{"compound": "monoclinic hafnium dioxide", "space_group": "P2₁/c", "system": "O–W complex (Oᵢ–W_{Hf}), q = +1, S = 1/2, approximately C1 symmetry", "method": "HSE06", "remark": "this charge is never the stable one", "sum of Hf atomic spin populations [electrons]": -0.04, "sum of O atomic spin populations [electrons]": 1.04, "sum of W atomic spin populations [electrons]": 0.00}